Simulation summary

HSE06 ΔSCF on r²SCAN+rVV10 geometries predicts that an F atom (bonded to C, and to Al of the surface) of intact adsorbed hexafluorobutadiene on amorphous Al2O3 with 7.2 F per nm² (coverage 0.90 per nm²) (remark: not checked against measurements; one small patch, and a learned potential made the glass; the surface is metastable, as it has a lower form) has a shift in fluorine 1s binding energy from that of fluorine bonded to carbon at a distance of 1.35 Å in C₄F₆ vapour of 1.02 eV.
r²SCAN ΔSCF on r²SCAN+rVV10 geometries gives an F atom (in F5W; bonded to W; F-W 1.83 Å; one of 2 alike) of the adsorbed product of the step WF6 → WF5* + F* on Ru(0001), with a quarter layer of O in hcp hollows (2×2) (coverage 0.99 per nm²) (remark: not checked against measurements; the product may have lower forms) a F 1s binding energy shift relative to F bonded to W in gas-phase WF₆ (work function of the adsorbate-free surface added) of -3.31 eV, a F 1s BE shift, initial-state part (adsorbate-free surface WF added, reference: F bonded to W in gas-phase WF₆) of -0.63 eV and a F 1s BE shift due to final-state effects, referenced to F bound to W in WF₆ vapor (WF of the adsorbate-free surface added to the BE) of -2.68 eV.